Calculated properties

Task: estimate the r²SCAN result for CaCuPt4 [Cmmm].
Answer: calculated band gap Eg 0.00 eV